Calculations on aluminum at the titanium position in cubic TiSnO$_4$ (No. 216) (1 out of 4) with DFT (PBE) yield a calculated widest DOS gap near the Fermi level E$_F$ of 3.666 eV and a calculated HOMO-LUMO energy gap ΔE$_{HL}$ of 0.000 eV.